Calculated properties

compound  space group  theory  remark  result
Na₂CuGaO₄  No. 10  r2SCAN+U  -  calculated least direct gap 0.90 eV
LiFe₆Ge₆  No. 191  DFT-r2SCAN  -  formation energy -0.09 eV per atom
MgNiO2  P4/mmm  r2SCAN+U  -  magnetic moment 0.00 μB per atom
Mg4MnTe4Se  I-4  DFT-HSE06  with a line 97% as strong at 233 cm⁻¹  frequency of the strongest infrared line in HSE06 258 cm⁻¹
Cu₂BeSiTe₄  No. 82  r2SCAN with independent particles and HSE06's gap  -  spread of the onset of absorption between polarisations 0.11 eV; electronic permittivity by independent particles 9.28; limiting solar efficiency of a film 500 nm thick 15.8 %; absorption coefficient at 589 nm 2.29 per μm
KV₃O₇  No. 12  r2SCAN, with HSE06's ε∞  -  highest vibration at Γ, with the longitudinal shift 1052 cm⁻¹
CuMnO2  C2/m  Boltzmann equation in the hybrid HSE06  -  share of the lattice thermal conductivity that is tunnelling between modes at 300 K by the Boltzmann equation in HSE06 0.53 %; mean width of the phonons, as a share of their frequency, in HSE06 at 300 K 1.7 %
LaRhGa₄Ge₂  No. 123  anisotropic Eliashberg theory in r2SCAN  -  superconducting temperature by anisotropic Eliashberg theory in r2SCAN, with any correction for spin-orbit coupling 2.5 K
Rb₃Au₃P₂  No. 166  TASK  -  calculated excess of the least direct gap over the band gap in TASK 0.19 eV
DySbTe₃  No. 160  HSE06+D3  4f levels left out  calculated least direct gap 0.93 eV
β-Sr2SiO4  P21/c  DFT-HSE06  -  electronic permittivity 2.97; lowest optical vibration at Γ 69 cm⁻¹; highest vibration at Γ, with the longitudinal shift 1031 cm⁻¹
Er₃GaS₆  No. 36  r2SCAN+rVV10  -  lattice thermal conductivity along a at 300 K by the Boltzmann equation in r2SCAN 4.20 W/(m K); lattice thermal conductivity along b at 300 K by the Boltzmann equation in r2SCAN 3.02 W/(m K); lattice thermal conductivity along c at 300 K by the Boltzmann equation in r2SCAN 4.30 W/(m K); free path beyond which half of the heat is carried at 300 K by the Boltzmann equation in r2SCAN 78.1 nm; mean lattice thermal conductivity with one isotope of each element at 300 K by the Boltzmann equation in r2SCAN 3.85 W/(m K); share of the heat-carrying phonons' scattering that is by four-phonon collisions at 300 K by the Boltzmann equation in r2SCAN 4.7 %
Li₃Ag  No. 225  r2SCAN+rVV10  -  formation energy -0.09 eV per atom
Sc3Au4Ga7  C2/m  DFT-r2SCAN  -  shear modulus 39 GPa; Young's modulus 105 GPa
Bi2Sn3Te2S4  R-3m  r2SCAN+rVV10  -  volume 27.6 Å³ per atom
Ruddlesden-Popper Ba2ZrO4  I4/mmm  TASK  -  calculated excess of the least direct gap over the band gap in TASK 0.13 eV